With RPBE on r2SCAN geometries, we obtain for amorphous Cu50Zr50 with one Cu atom replaced by Mo (mean over sites) (remark: not checked against measurements; a learned potential made the glass; some hops differ from the host atom's; only 1 site gave a value; sites were chosen for an easy hop of the host's atom) a binding energy to a neighbouring Cu vacancy (positive if they attract) of 0.19 eV.